- I in I4/mmm: rev-vdW-DF2 density of states within about 0.2 eV of the Fermi level 0.515 states/eV per atom, mean Fermi velocity 12.07 10⁵ m/s
- calcium iridium zinc silicide (Ca₂Ir₄ZnSi₃) in P4̄m2: optB88-vdW density of states within about 0.2 eV of the Fermi level 0.321 states/eV per atom